With r²SCAN+rVV10, we obtain for Pm-3m TmTl(100) deposited on Pm-3m Ni3Si(110), coincidence cell 2 a work of separation per unit area of 4.64 J m-2, a smallest cross-interface atomic separation of 2.53 Å and a work function of the film minus that of the substrate of -1.01 eV.
Calculations on Pm-3m RuAl(100) on a R-3m NaLuS2(10-14) substrate, coincidence cell 2 with r²SCAN+rVV10 with HSE06 band edges (remark: this method failed a lab check: a barrier's change between two metals on one substrate) yield a barrier height ΦBn of 1.08 eV and a barrier height ΦBp of 2.17 eV.
With r²SCAN+rVV10 with HSE06 band edges, we obtain for the Fm-3m PbTe(100)/Fm-3m PbS(100) heterojunction a VBO (film − the substrate) of -0.192 eV and a CBO (film − the substrate) of -0.251 eV. Experimentally, the interface of PbS with PbTe has a valence band offset of 0.32 eV (PbS's edge is the higher, film, superlattice, derived from fitted carrier densities, magnetic-field-dependent Hall effect).
Calculations on Fm-3m Al(111) deposited on R-3c Al2O3(11-23), coincidence cell 2 with r²SCAN+rVV10 (remark: this method failed a lab check: work of separation) yield a work of separation per unit area of 1.41 J m-2.